Calculated properties

CoBi2SnO6 (cobalt bismuth tin oxide) [R3, #146] was studied in GGA-PBEsol, where its maximum local spin moment equals 2.520 μ_B.
Within HSE06@PBE, a sheet of HfSSe [P2/m] (3 layers) is found to have an ionization energy of 6.26 eV.
The (10-10) surface of Li2ZrF6 [P-31m] (17.2 Å film) was studied in GGA-PBEsol, where its ⟨d_NN⟩ equals 1.981 Å, its distance between the top and bottom atomic planes of the slab equals 15.81 Å and its min. internuclear distance equals 1.873 Å.
Within HSE06, rutile-type chromium(IV) oxide is found to have a maximum local spin moment of 2.321 μ_B.